DFT results

crystal & space group & system & functional & IP [eV] \\
\hline
Sc2O3 & P-3m1 & (0001) surface, 11.1 Å film & DFT (PBE) & 7.06 \\
diamond-cubic Ge & Fd$\bar{3}$m & (001)-oriented surface, 10.1 Å thick hydrogen-passivated film & DFT (PBEsol) & 4.70 \\
rhombohedral B$_{2}$O$_{3}$ & R$\bar{3}$c & two-dimensional (2D) nanosheet, 3-layer & DFT-LDA & 7.44 \\
ferroelectric orthorhombic ZrO$_{2}$ & - & (100)-oriented surface, film 8.0 angstroms in thickness & revPBE & 6.74 \\
Mg4ZnO5 & C2/m & (100) surface, 12.9 Å film & DFT (r2SCAN) & 4.43 \\
trigonal GeSi$_{3}$C$_{3}$Sn & P3m1 & (11$\bar{2}$0)-oriented surface, film 6.7 angstroms in thickness & DFT-LDA & 4.80 \\
BN & - & Ge$_\text{N}$ in a sheet, 1 in every 16 substituted & DFT (r2SCAN) & 5.38 \\
rhombohedral CdTiO$_{3}$ & - & (10$\bar{1}$1)-oriented surface, film 8.7 angstroms in thickness & DFT (r2SCAN) & 6.34 \\